| formula | space group | system | method | remark | calculated energy separation between the highest filled and lowest empty states [eV] |
|---|---|---|---|---|---|
| ReOF2 | - | neutral F vacancy (site 2 of 2) in a sheet, 32-atom cell | HSE | doubtful: a missing or small moment may come from starting with too little spin, or none | 0.000 |
| Ga7PAs2Sb4 | Imm2 | neutral antimony monovacancy (V_Sb) (site 1 of 4), 28-atom cell | HSE | - | 0.000 |
| RbTlS5 | Cm | sulfur-site chlorine (Cl_S) (site 3 of 3), 1 in 20 | optPBE-vdW | - | 0.360 |
| open-framework silicon (Si24) | - | substitutional selenium atom (Se_Si) (site 1 of 3), 1 in 36 | GGA-PBEsol | - | 0.000 |